TPSS predicts that Va<sub>Rb</sub><sup>×</sup> in RbCu<sub>4</sub>S<sub>3</sub> in P4/mmm (32-atom cell) (remark: doubtful) has a density of electronic states g(E) within roughly 0.4 eV on either side of the Fermi level of 0.494 states/eV per atom.
DFT (PBEsol) predicts that FeNbSe<sub>4</sub> in P-6m2 has a density of electronic states g(E) within roughly 0.4 eV on either side of the Fermi level of 0.608 states/eV per atom, a spin polarisation near the Fermi level of -5.14 % and a maximum atom-resolved spin moment of 2.044 μ_B.
DFT (r2SCAN) gives Sr<sub>Ba</sub> in BaAu<sub>5</sub> in P6/mmm (1 in 6) (remark: doubtful) a density of electronic states g(E) within roughly 0.4 eV on either side of the Fermi level of 0.340 states/eV per atom.
DFT (PBEsol) predicts that Va<sub>Al</sub><sup>×</sup> in cubic Laves phase YAl<sub>2</sub> (24-atom cell) has a density of electronic states g(E) within roughly 0.4 eV on either side of the Fermi level of 0.625 states/eV per atom.
DFT (PBE) predicts that Al<sub>3</sub>InC<sub>2</sub>O<sub>2</sub> in P3m1 has a density of electronic states g(E) within roughly 0.4 eV on either side of the Fermi level of 0.099 states/eV per atom.
DFT (PBE) predicts that AgAl<sub>3</sub> in C2/m has a density of electronic states g(E) within roughly 0.4 eV on either side of the Fermi level of 0.376 states/eV per atom.
DFT (PBEsol) predicts that AlB2-type ZrB2 in P6/mmm has a density of electronic states g(E) within roughly 0.4 eV on either side of the Fermi level of 0.093 states/eV per atom, a free-carrier plasma energy averaged over all directions of 4.466 eV, an unscreened plasma energy in the basal plane of 4.541 eV, an unscreened plasma frequency along c of 4.315 eV, an orientation-averaged ρλ product of 22.68 10⁻¹⁶ Ω m² and an in-plane ρ<sub>0</sub> × λ (⊥ c) of 21.94 10⁻¹⁶ Ω m².
DFT (PBEsol) predicts that Ag<sub>Pt</sub> in L1₁-ordered PtCu (6.25% Ag) has a density of electronic states g(E) within roughly 0.4 eV on either side of the Fermi level of 0.492 states/eV per atom.